Computed values

## YAG (yttrium aluminium garnet), substitutional Bi impurity at the Al site, lattice site of multiplicity 16 and Wyckoff letter a, bonded to 6 O, bond lengths averaging 1.92 Å
DFT (r2SCAN) results
Bader charge of the Bi atom in charge state +2: 2.68 e
Bader charge of the Bi atom in charge state +1: 2.27 e
Bader charge of the Bi atom in charge state 0: 1.97 e